SrMoF6 in R-3, O_F, 16.7% O doping by GAM → density of states within about 0.4 eV of the Fermi level 0.025 states/eV per atom, spin polarisation near the Fermi level 98.06 %, net spin moment of the cell 1 μB, largest spin moment on one atom 0.938 μB
barium thioaluminate in P4/nbm, (1 0 0) surface plane, 7.7-Å-thick slab by HISS+SOC (remark: doubtful: it includes the strain energy of another functional's geometry) → surface energy 0.24 J/m²